formula; theory; result
junction between AlSb₀.₃₇₅As₀.₆₂₅ and GaSb₀.₅As₀.₅, (001) orientation, at the in-plane lattice constant of In₀.₈₁₂₅Ga₀.₁₈₇₅P; HSE06 with spin–orbit coupling; "conduction band discontinuity ΔE_c (positive if higher in GaSb0.5As0.5) -0.172 eV; valence band discontinuity ΔE_v (positive if higher in AlSb0.375As0.625) -0.545 eV; calculated bandgap of AlSb0.375As0.625 1.517 eV; calculated bandgap of GaSb0.5As0.5 0.800 eV"
film of WN(10-10) on LaOF(001); r²SCAN+rVV10; "d_min (film–substrate) 2.16 Å; interface dipole barrier 0.32 eV"
Fm-3m NbN(100) on P63/mmc MoS2(0001); r²SCAN+rVV10; "d_min (film–substrate) 2.68 Å; interface dipole barrier -1.41 eV"
Ag(111) on Ta-ended Ta2B(001) (CuAl2 structure); r²SCAN+rVV10; "interfacial work of separation 3.28 J/m2; work of adhesion W_ad (at most 2γ_metal) 2.48 J/m2; contact angle 0 deg; interlayer distance at the interface 2.43 Å"